compound	case	functional	remark	H − H(separated reactants) at 298 K [kJ/mol]
TaHCl$_{4}$···AlH$_{2}$Cl product complex formed by gas-phase ligand exchange between TaCl$_{5}$ and AlH$_{3}$	total electron spin 0	PW6B95-D3(BJ)//ωB97X-D3(BJ)	not checked against measurements	-154.6
the reactant complex of the gas-phase abstraction Al(C2H5)3 + OH → Al(CH3CH)(C2H5)2 + H2O	doublet	PW6B95-D3(BJ)//ωB97X-D3(BJ)	not checked against measurements	-264.4
the reactant complex of the gas-phase abstraction Ti(N(CH3)2)4 + CH3 → Ti(CH3NCH2)(N(CH3)2)3 + CH4	doublet	ωB97M-V//ωB97X-D3(BJ)	not checked against measurements	-7.5
intermediate of the gas-phase ligand exchange Cu(Me-amd) + Al(CH3)3 → Cu(CH3) + Al(Me-amd)(CH3)2	singlet, with both the old and the new bonds; Me-amd: N,N'-dimethylacetamidinate	PBE0-D3(BJ)//ωB97X-D3(BJ)	not checked against measurements	-250.9
reactant complex of the gas-phase protolysis MoO2Br2 + HN(CH3)2 → MoO2(N(CH3)2)Br + HBr	total electron spin 0	r²SCAN-D4//ωB97X-D3(BJ)	not checked against measurements	-85.2
WOCl$_{3}$I···AlClI$_{2}$ product complex formed by gas-phase ligand exchange between WOCl$_{4}$ and AlI$_{3}$	total electron spin 0	ωB97M-V//ωB97X-D3(BJ)	not checked against measurements	-82.5
the reactant complex of the gas-phase reaction MoOF4 + Si(OOH)(OSiH3)3 → MoO(OOSi(OSiH3)3)F3 + HF	singlet; second reactant: a molecular model of a hydroperoxide; surface modeled: silica	r²SCAN-D4//ωB97X-D3(BJ)	not checked against measurements	-74.3
the reactant complex of the gas-phase protolysis BCl3 + CH3OH → BCl2OCH3 + HCl	singlet	PW6B95-D3(BJ)//ωB97X-D3(BJ)	not checked against measurements	-44.0
reactant complex (RC) for Zn(C2H5)2 + (CH3)2NNH2 → Zn(CH3N(CH3)NH)(C2H5) + C2H6 (protolysis, gas phase)	singlet spin state	ωB97M-V//ωB97X-D3(BJ)	not checked against measurements	-46.6
reactant complex of the gas-phase oxidative addition Ir(C2H4)Cp + HCl → IrH(C2H4)CpCl	total electron spin 0	PBE0-D3(BJ)//ωB97X-D3(BJ)	not checked against measurements	-50.3
reactant complex of the gas-phase oxidative addition Rh(EtCp) + SiH2Cl2 → Rh(SiH2Cl)(EtCp)Cl	multiplicity = 3	PBE0-D3(BJ)//ωB97X-D3(BJ)	not checked against measurements	-149.7
reactant complex of the gas-phase reaction HfCp2Cl2 + SiH(OSiH3)3 → HfHCp2Cl + SiCl(OSiH3)3	singlet; second reactant: a molecular model of a hydride; surface modeled: silica	PBE0-D3(BJ)//ωB97X-D3(BJ)	not checked against measurements	-27.7
the product complex of the gas-phase silylation HfF4 + Si2H6 → Hf(SiH3)F3 + SiH3F	singlet	r²SCAN-D4//ωB97X-D3(BJ)	not checked against measurements	61.2
intermediate in the gas-phase ligand-exchange reaction HfCl$_{4}$ + Al(C$_{2}$H$_{5}$)$_{3}$ → Hf(C$_{2}$H$_{5}$)Cl$_{3}$ + Al(C$_{2}$H$_{5}$)$_{2}$Cl	spin multiplicity 1, containing both the breaking and the forming bonds	PW6B95-D3(BJ)//ωB97X-D3(BJ)	not checked against measurements	-98.4
product complex of the gas-phase reaction Ti(N(CH3)2)4 + C6H5OH → Ti(OC6H5)(N(CH3)2)3 + HN(CH3)2	singlet; second reactant: a molecular model of a phenolic hydroxyl; surface modeled: an oxidised carbon mask, or a resist	r²SCAN-D4//ωB97X-D3(BJ)	not checked against measurements	-116.5
product complex of the gas-phase ligand exchange Pt(acac)2 + BH3 → PtH(acac) + BH2OC(CH3)(CHC(CH3)(O))	singlet; acac: acetylacetonate	PBE0-D3(BJ)//ωB97X-D3(BJ)	not checked against measurements	-163.4